When CaCu2SiS4 (#121) is calculated with DFT-PBEsol (remark: doubtful: two programs disagree under PBEsol), the m_e* is 0.60 m0.

When Ni8Sn (#139) (biaxial ε_∥ = +3%, (001) plane) is calculated with SevenNet-l3i5 (machine-learned potential) (remark: without LO-TO splitting), the maximum zone-center phonon frequency (no LO-TO splitting) is 242 cm-1.

We ran optB88-vdW on Li2ZnBr4 (#82) and found that its G_Hill is 7.88 GPa, its Young's modulus E in the Hill approximation is 20.68 GPa, its second-order elastic constant C11 is 24.58 GPa, its second-order elastic constant C12 is 16.96 GPa, its second-order elastic constant C13 is 14.80 GPa and its second-order elastic constant C33 is 23.35 GPa.

When IBrCl2 (#2) is calculated with rVV10, the volume is 31 Å^3/atom.